Simulation summary

- ionizing electron–Lu(OH)₂ collision in the gas phase that yields the Lu(OH) cation, a neutral OH fragment and 2 free electrons: B2GP-PLYP-D3(BJ)//ωB97X-D3(BJ) (remark: not checked against measurements) 0 K thermochemical limit for the reaction 11.06 eV
- Si-I, lithium-vacancy pair (Liᵢ–V_Si), M_tot = 3 μ_B at q = 0, M_tot = 2 μ_B at q = -1: r2SCAN (remark: the spin is unsure; such values missed their lab check) E(q = 0, Req of q = -1) − E(q = 0, Req of q = 0) 0.13 eV, HR factor, q = 0, starting at the q = -1 geometry 6.7, accepting-mode phonon energy ħΩ for charge state 0, along the 0/-1 configuration coordinate 20 meV, E(q = -1, Req of q = 0) − E(q = -1, Req of q = -1) 0.08 eV, HR factor, q = -1, starting at the q = 0 geometry 3.7, accepting-mode phonon energy ħΩ for charge state -1, along the 0/-1 configuration coordinate 22 meV
- a free-standing (011) film of 8 cation layers cut from polar orthorhombic (Pca21) ZrO2, polar axis c, with 2 × (O replaced by 2 F) on each face per 38 Å² cell: one-shot HSE06 on r²SCAN+rVV10 orbitals and geometries (remark: not checked against measurements; it may have no barrier to the lower form; only metastable; the k-mesh can miss a band edge) ionization energy (IE) of the surface toward which the polarization points 9.09 eV, E_vac − E_VBM at the negative polar surface 10.55 eV, E_vac − E_CBM at the positive polar face 4.39 eV, electron affinity (EA) on the face with negative polarisation charge 5.85 eV, computed band gap Eg (counting any surface states) 4.7 eV
- β-Si₃N₄ (0001) surface without adsorbates, surface N atom (bonded to 2 Si, and to S of the adsorbate; 0.2 Å below the adsorbate-free surface's top heavy atom) beside reacted EtSH (split into C2H5S (on N and Si) and H (on Si)), coverage = 0.67/nm2: r²SCAN ΔSCF on r²SCAN+rVV10 geometries (remark: its lab check passed, but had no case like this; the surface is metastable, as it has a lower form; other products may be lower) N 1s binding energy (referenced to the vacuum level of the adsorbate-free surface, calibrated to one measured line) 404.28 eV, N 1s relative binding energy (substrate line set to zero) 1.64 eV, initial-state component of the N 1s binding energy shift with respect to the substrate line 1.64 eV, final-state relaxation term in BE(N 1s) − BE(substrate N 1s) 0.00 eV